r²SCAN run on MgZn2Te3 (#36) finished: calculated direct gap E_g,dir = 2.267 eV
OFR2 run on Au3AgBi2 (I4/mmm) finished: density of states within about 0.2 eV of the Fermi energy = 0.420 states/eV per atom
r²SCAN run on AgSbO2 (#62) finished: electron effective mass m* = 0.67 m_e
GGA-PBEsol run on SrAlInSnO6 (R3), -2% biaxial strain in the (11-20) plane finished: total energy per atom referenced to zero strain = 7.558 meV atom⁻¹, average in-plane stress (tensile positive) = -4.334 GPa
TASK run on In6As5Sb (P-4m2) finished: hole effective mass (harmonic mean over directions) = 0.077 m_e
r²SCAN run on CdZn2In2O6 (#160), under 2.5 GPa (remark: without LO-TO splitting) finished: highest optical phonon frequency at Γ = 693 1/cm
r²SCAN run on AgCuSn (#187) finished: mass per unit volume = 8.759 g/cm³, average distance from each atom to its closest neighbor = 2.748 Å, lattice parameter along the a axis = 4.510 Å, lattice parameter c = 3.122 Å, mean distance d_avg of the 3 nearest atoms from the Sn site = 2.604 Å
HSE12s run on ordered Cs0.2Rb0.8Cl (#71) finished: G_H = 7.84 GPa, Young's modulus E in the Hill approximation = 20.02 GPa, maximum zone-centre vibrational frequency of the computational cell = 149.4 1/cm, Poisson's ratio ν_H in the Hill approximation = 0.278, polycrystalline longitudinal elastic wave velocity v_l = 2.983 km s⁻¹, aggregate shear-wave velocity V_S = 1.655 km s⁻¹
SevenNet-l3i5 (machine-learned potential) run on CsBaCO3F (#187) finished: bulk modulus = 35 GPa
HSE run on ordered Al0.25In0.75Te (#97) finished: heat of formation = -0.25 eV atom⁻¹
PET-OMat-S (machine-learned potential) run on Sc3Bi2Te (C2/m) finished: cell volume per atom = 26.9 Å3/atom
HISS run on Mn3GaC (#221) finished: calculated energy band gap = 0.00 eV
AM05 run on Zr2TaSn (#63) finished: density of states within about 0.2 eV of the Fermi energy = 0.848 states/eV per atom
LDA+U run on ZnAlInTiO6 (#146) finished: aggregate shear-wave velocity V_S = 3.564 km s⁻¹, Θ_D (elastic) = 550.2 K
r²SCAN+D3(BJ)+SOC run on Hf2PdAu3 (P4mm) finished: cell volume per atom = 17.6 Å3/atom
MACE-MPA-0 (machine-learned potential) run on PtAg3 (Pm-3m), +2% uniaxial strain along [001] finished: total energy per atom referenced to zero strain = 1.420 meV atom⁻¹, uniaxial normal stress (compression negative) = 1.355 GPa
r²SCAN run on ordered Ga0.4Al0.6P0.6Sb0.4 (#160), same cell size and shape as Ga2Al3P3As2 finished: average distance from each atom to its closest neighbor = 2.363 Å, mean distance d_avg of the 4 nearest atoms from the Sb site = 2.505 Å
r²SCAN+rVV10+SOC run on Cu2CdSiSeTe3 (#8) finished: hole effective mass (harmonic mean over directions) = 0.175 m_e
MACE-MPA-0 (machine-learned potential) run on TiPtZn (#164) finished: bulk modulus = 166 GPa
r²SCAN run on Ba2SrMn2O8 (R-3m) (remark: doubtful: the cell and its end members may not have kept one structure) finished: alloy formation enthalpy from the R-3m parent compounds Ba3Mn2O8 and Sr3Mn2O8 = 13.41 meV atom⁻¹
optB88-vdW run on Ba2Rh (#225) (remark: without LO-TO splitting) finished: highest optical phonon frequency at Γ = 91 1/cm
OFR2 run on CdAl2GeSbAs3 (#8) finished: heat of formation = -0.25 eV atom⁻¹
HSE run on sodium hydrogen selenide (#11) finished: calculated energy band gap = 3.52 eV
HSE run on PbCd5Te5S (R3) finished: calculated energy band gap = 0.84 eV